Calculated properties

Formula & Symmetry & System & Method & Remark & Result \\
\hline
Ag & Fm-3m & Sb diffusion by exchange with a vacancy, on Ag's site, paired with a vacancy of Ag & RPBE on r2SCAN geometries & the same calculation in r2SCAN missed its lab check on differences between solutes & diffusion activation energy at the equilibrium vacancy concentration 1.03 eV; diffusion activation energy at constant vacancy concentration 0.39 eV \\
Ti & P6$_3$/mmc & Sc diffusion by exchange with a vacancy, on Ti's site, paired with a vacancy of Ti & optB86b-vdW on r2SCAN geometries & the same calculation in r2SCAN missed its lab check on differences between solutes; a structure wasn't relaxed in its final electronic state & diffusion activation energy at the equilibrium vacancy concentration 2.60 eV; diffusion activation energy at constant vacancy concentration 0.42 eV \\
Al & Fm-3m & La migration by the vacancy mechanism, on Al's site, paired with a vacancy of Al & PBEsol on r2SCAN geometries & the same calculation in r2SCAN missed its lab check on differences between solutes & diffusion activation energy at the equilibrium vacancy concentration 0.75 eV; diffusion activation energy at constant vacancy concentration 0.06 eV \\
TiB$_2$ & P6/mmm & La diffusion by exchange with a vacancy, on Ti's site, paired with a vacancy of Ti, rich limits set by the pure elements or spontaneous vacancies, ignoring other compounds & RPBE on r2SCAN geometries & the same calculation in r2SCAN missed its lab check; may not be converged with the cell's size; diffusion in real samples may be far faster & Q with thermal equilibrium vacancies (Ti-rich limit) 10.13 eV; Q with thermal equilibrium vacancies (B-rich limit) 7.02 eV \\
RhSi & Pnma & W diffusion by exchange with a vacancy, on Rh's site, paired with a vacancy of Rh, axes b < a < c, rich limits set by the pure elements or spontaneous vacancies, ignoring other compounds & RPBE on r2SCAN geometries & the same calculation in r2SCAN missed its lab check; an upper bound; diffusion in real samples may be far faster & Q with thermal equilibrium vacancies (Rh-rich limit) 5.01 eV; Q with thermal equilibrium vacancies (Si-rich limit) 3.43 eV \\
TiC & Fm-3m & Rh migration by the vacancy mechanism, on C's site, paired with a vacancy of C, rich limits set by the pure elements or spontaneous vacancies, ignoring other compounds & PBEsol on r2SCAN geometries & the same calculation in r2SCAN missed its lab check; diffusion in real samples may be far faster & Q with thermal equilibrium vacancies (Ti-rich limit) 2.03 eV; Q with thermal equilibrium vacancies (C-rich limit) 2.70 eV \\
TiSi & Pnma & K diffusion by exchange with a vacancy, on Si's site, paired with a vacancy of Si, axes b < c < a, rich limits set by the pure elements or spontaneous vacancies, ignoring other compounds & optB86b-vdW on r2SCAN geometries & the same calculation in r2SCAN missed its lab check; an upper bound; diffusion in real samples may be far faster & Q with thermal equilibrium vacancies (Ti-rich limit) 1.97 eV; Q with thermal equilibrium vacancies (Si-rich limit) 3.52 eV \\
Ta$_2$C & P-3m1 & Na diffusion by exchange with a vacancy, on Ta's site, paired with a vacancy of Ta, rich limits set by the pure elements or spontaneous vacancies, ignoring other compounds & optB86b-vdW on r2SCAN geometries & the same calculation in r2SCAN missed its lab check; diffusion in real samples may be far faster & Q with thermal equilibrium vacancies (Ta-rich limit) 8.05 eV; Q with thermal equilibrium vacancies (C-rich limit) 7.06 eV \\
NbAl3 & I4/mmm & Mo migration by the vacancy mechanism, starting from Mo on Al's site and a vacancy of Al, whose lowest pair has Mo moved to Nb's site, rich limits set by the pure elements or spontaneous vacancies, ignoring other compounds & PBEsol on r2SCAN geometries & the same calculation in r2SCAN missed its lab check; an upper bound; diffusion in real samples may be far faster & Q with thermal equilibrium vacancies (Nb-rich limit) 2.37 eV; Q with thermal equilibrium vacancies (Al-rich limit) 2.93 eV \\
RuSi & Pm-3m & K diffusion by exchange with a vacancy, on Ru's site, paired with a vacancy of Ru, rich limits set by the pure elements or spontaneous vacancies, ignoring other compounds & r2SCAN & this method missed its lab check; may not be converged with the cell's size; an upper bound; diffusion in real samples may be far faster & Q with thermal equilibrium vacancies (Ru-rich limit) 3.55 eV; Q with thermal equilibrium vacancies (Si-rich limit) 3.28 eV \\
Ta & Im-3m & Ga migration by the vacancy mechanism, on Ta's site, paired with a vacancy of Ta & PBEsol on r2SCAN geometries & the same calculation in r2SCAN missed its lab check on differences between solutes & diffusion activation energy at the equilibrium vacancy concentration 3.72 eV; diffusion activation energy at constant vacancy concentration 0.45 eV \\
Mo$_2$C & Pbcn & La diffusion by exchange with a vacancy, on Mo's site, paired with a vacancy of Mo, axes a < c < b, rich limits set by the pure elements or spontaneous vacancies, ignoring other compounds & r2SCAN & this method missed its lab check; diffusion in real samples may be far faster & Q with thermal equilibrium vacancies (Mo-rich limit) 4.31 eV; Q with thermal equilibrium vacancies (C-rich limit) 4.05 eV \\
Zr & P6$_3$/mmc & Fe diffusion by exchange with a vacancy, on Zr's site, paired with a vacancy of Zr & RPBE on r2SCAN geometries & the same calculation in r2SCAN missed its lab check on differences between solutes & diffusion activation energy at the equilibrium vacancy concentration 2.68 eV; diffusion activation energy at constant vacancy concentration 0.63 eV \\
Hf & P63/mmc & In migration by the vacancy mechanism, on Hf's site, paired with a vacancy of Hf & optB86b-vdW on r2SCAN geometries & the same calculation in r2SCAN missed its lab check on differences between solutes & diffusion activation energy at the equilibrium vacancy concentration 3.15 eV; diffusion activation energy at constant vacancy concentration 0.83 eV \\
AuAl$_2$ & Fm-3m & Ni diffusion by exchange with a vacancy, on Al's site, paired with a vacancy of Al, rich limits set by the pure elements or spontaneous vacancies, ignoring other compounds & r2SCAN & this method missed its lab check; an upper bound; diffusion in real samples may be far faster & Q with thermal equilibrium vacancies (Au-rich limit) 1.93 eV; Q with thermal equilibrium vacancies (Al-rich limit) 2.65 eV \\
RhAl & Pm-3m & Si migration by the vacancy mechanism, starting from Si on Rh's site and a vacancy of Rh, whose lowest pair has Si moved to Al's site, rich limits set by the pure elements or spontaneous vacancies, ignoring other compounds & r2SCAN & this method missed its lab check; an upper bound; diffusion in real samples may be far faster & Q with thermal equilibrium vacancies (Rh-rich limit) 4.56 eV; Q with thermal equilibrium vacancies (Al-rich limit) 2.78 eV \\